Ni2GeSi(010) surface (space group Pmc21), t_film = 17.2 Å / GGA-PBE / average nearest-neighbor distance 2.309 Å / height difference between the highest and lowest nuclei in the film 15.72 Å / minimum nearest-neighbour distance 2.230 Å
beta-Ge3N4(0001) surface, t_film = 4.7 Å / GGA-PBE / average nearest-neighbor distance 1.815 Å / height difference between the highest and lowest nuclei in the film 3.852 Å / minimum nearest-neighbour distance 1.762 Å
Y4SeSTe4(100) surface (space group Imm2), t_film = 4.4 Å / DFT-LDA / average nearest-neighbor distance 2.818 Å / height difference between the highest and lowest nuclei in the film 3.643 Å / minimum nearest-neighbour distance 2.537 Å
rock-salt SnAs(001) surface, t_film = 11.4 Å / GGA-PBEsol / average nearest-neighbor distance 2.779 Å / height difference between the highest and lowest nuclei in the film 9.102 Å / minimum nearest-neighbour distance 2.746 Å
InGaSe2 (space group P-3m1), free-standing 2D crystal, 1-layer / PBE+D3(BJ) / average nearest-neighbor distance 2.572 Å / thickness between the outermost atoms 5.129 Å / lattice parameter along the a axis 3.889 Å
wurtzite GaSb(10-10) surface (space group P63mc), t_film = 14.9 Å / GGA-PBEsol / average nearest-neighbor distance 2.622 Å / height difference between the highest and lowest nuclei in the film 13.02 Å / minimum nearest-neighbour distance 2.569 Å
SrCa2F6 (space group P-3m1), (10-10) surface, 10.2 Å film / GGA-PBEsol / average nearest-neighbor distance 2.264 Å / height difference between the highest and lowest nuclei in the film 9.346 Å / minimum nearest-neighbour distance 2.081 Å
ferroelectric LiNbO3(11-20) surface, t_film = 5.1 Å / GGA-PBEsol / average nearest-neighbor distance 1.853 Å / height difference between the highest and lowest nuclei in the film 4.731 Å / minimum nearest-neighbour distance 1.785 Å
SrHfO3 (space group Pnma), (100) surface, 8.6 Å film / GGA-PBEsol / average nearest-neighbor distance 2.097 Å / height difference between the highest and lowest nuclei in the film 7.595 Å / minimum nearest-neighbour distance 1.921 Å
ZrTiO4(010) surface (space group P21212), t_film = 5.1 Å / GGA-PBE / average nearest-neighbor distance 1.875 Å / height difference between the highest and lowest nuclei in the film 4.162 Å / minimum nearest-neighbour distance 1.809 Å
Y3Si2I(11-20) surface (space group P-3m1), t_film = 4.1 Å / GGA-PBEsol / average nearest-neighbor distance 2.740 Å / height difference between the highest and lowest nuclei in the film 2.286 Å / minimum nearest-neighbour distance 2.638 Å
EuIn2Bi2(10-10) surface (space group P-3m1), t_film = 4.6 Å / GGA-PBEsol / average nearest-neighbor distance 3.049 Å / height difference between the highest and lowest nuclei in the film 2.888 Å / minimum nearest-neighbour distance 3.006 Å
FeCoPd2 (space group Pmmm), (110) surface, 6.6 Å film / GGA-PBE / average nearest-neighbor distance 2.596 Å / height difference between the highest and lowest nuclei in the film 4.375 Å / minimum nearest-neighbour distance 2.577 Å
ferruccite (NaBF4), (001) facet, t_film = 3.4 Å / r2SCAN meta-GGA / average nearest-neighbor distance 1.562 Å / height difference between the highest and lowest nuclei in the film 2.276 Å / minimum nearest-neighbour distance 1.395 Å
Co2B (space group I4/mcm), (101) surface, 6.4 Å film / GGA-PBEsol / average nearest-neighbor distance 2.040 Å / height difference between the highest and lowest nuclei in the film 5.168 Å / minimum nearest-neighbour distance 1.997 Å
CaMgSi(11-20) surface (space group P-6m2), t_film = 6.9 Å / GGA-PBEsol / average nearest-neighbor distance 2.771 Å / height difference between the highest and lowest nuclei in the film 5.019 Å / minimum nearest-neighbour distance 2.603 Å
Hf3Zr2N5(100) surface (space group C2/m), t_film = 9.3 Å / GGA-PBE / average nearest-neighbor distance 2.152 Å / height difference between the highest and lowest nuclei in the film 7.915 Å / minimum nearest-neighbour distance 2.034 Å
InGaBi2(001) surface (space group P42/nmc), t_film = 9.9 Å / GGA-PBE / average nearest-neighbor distance 3.016 Å / height difference between the highest and lowest nuclei in the film 8.487 Å / minimum nearest-neighbour distance 2.992 Å
TiMo6(110) surface (space group C2/m), t_film = 8.6 Å / GGA-PBEsol / average nearest-neighbor distance 2.574 Å / height difference between the highest and lowest nuclei in the film 7.562 Å / minimum nearest-neighbour distance 2.476 Å
MgSbS3, free-standing 2D crystal / GGA-PBE / average nearest-neighbor distance 2.435 Å / thickness between the outermost atoms 3.440 Å / lattice parameter along the a axis 6.444 Å / S–neighbour distance averaged over the 3 closest atoms 2.578 Å
NbSi2, film with its surfaces parallel to the (0001) planes, approx. thickness 9 Å, Ta instead of the outermost Nb / GGA-PBEsol / average nearest-neighbor distance 2.577 Å / thickness between the outermost atoms 6.690 Å / substituent–host nearest-neighbor distance in the film 2.533 Å
AlGaO3(0001) surface (space group R-3), t_film = 4.4 Å / GGA-PBEsol / average nearest-neighbor distance 1.807 Å / height difference between the highest and lowest nuclei in the film 2.759 Å / minimum nearest-neighbour distance 1.785 Å
gray antimony (Sb), (11-20) facet, t_film = 10.9 Å / GGA-PBE / average nearest-neighbor distance 2.850 Å / height difference between the highest and lowest nuclei in the film 8.443 Å / minimum nearest-neighbour distance 2.768 Å
GeSc2Se2Te2(100) surface (space group Imm2), t_film = 5.6 Å / GGA-PBEsol / average nearest-neighbor distance 2.607 Å / height difference between the highest and lowest nuclei in the film 3.982 Å / minimum nearest-neighbour distance 2.506 Å